DFT results

Task: estimate the PBEsol result for Al4IrSi2Sr [P4/mmm].
Answer: volume 18.3 Å³/atom